At the r2SCAN level, tetragonal ZnBaO in P4/nmm (spin polarisation off) shows a crystallographic density D$_{x}$ of 6.27 g cm⁻³, a cohesive energy of 3.94 eV/atom and a N(E$_{F}$) of 0.091 per eV per atom.